Simulation summary

Task: estimate the HSE06 result for the point defect W_Si in 3C-silicon carbide (spin magnetic moments of 0 and 1 μB in charge states +2 and +1, respectively).
Answer: (2+/+) CTL above the VBM 1.10 eV and (2+/+) CTL below the CBM 1.12 eV

Q: What does r2SCAN give for the point defect V_O in theta-alumina (O site surrounded by 3 Al atoms averaging 1.83 Å away, m_tot(q = +1) = 1 μB, m_tot(q = 0) = 0 μB, q = 0 not in its ground-state configuration) (remark: one charge is never the lowest (negative U); this method missed its lab check)?
A: The (+/0) CTL above the VBM is 2.54 eV and the (+/0) CTL below the CBM is 3.03 eV.

Q: What does HSE06 give for Sn_Ga-H_i in wurtzite gallium nitride (ground-state configuration in each charge state) (remark: the pair may not be bound; not checked against measurements)?
A: The (2+/0) CTL above the VBM is 2.11 eV, the linear pressure coefficient of ε(+2/0) − E_VBM is -6 meV/GPa and the linear pressure coefficient of E_CBM − ε(+2/0) is 44 meV/GPa.

Q: What does r2SCAN+rVV10 on r2SCAN geometries give for an interstitial Nb solute atom in hydrogen-containing amorphous silicon nitride (SiN:H, 20% H) (energetically preferred site of each cell, arithmetic mean over cells) (remark: not checked against measurements; the glass is a bond-switching model)?
A: The (2+/+) CTL above the VBM is 0.85 eV and the (+/0) CTL above the VBM is 1.98 eV.